gas-phase ion-pair formation e⁻ + Se(NHMe)(NEtMe) → Se(NEtMe)⁻ + NHMe⁺ (rearranged) + e⁻ | CCSD(T)//ωB97X-D3(BJ) (remark: not checked against measurements) | thermodynamic energy threshold E_thr at 0 K: 6.49 eV